We ran WC on a (11-20)-oriented surface of ordered Mg0.5Zn0.5O (R3m, no. 160) (film 9.8 angstroms in thickness) and found that its electron affinity is 3.83 eV.

When ordered Cd0.5Zn0.5Te (R3m, no. 160) is calculated with PBE, the calculated band gap is 0.81 eV.